Experiment gives YScO3 (amorphous) a band gap of 6.0 eV (film). According to HSE06 hybrid DFT, YScO3 [P3m1] (on the lattice of LaScO3) has a calculated band gap of 5.03 eV.